Ta4CN2 in I4/mmm by DFT (r2SCAN) => mean density of states in a window of roughly ±0.2 eV centred on EF 0.395 states/eV per atom
HfTiN₂ in P3̄m1 by PET-OMat-S (machine-learned potential) => compression modulus 232 GPa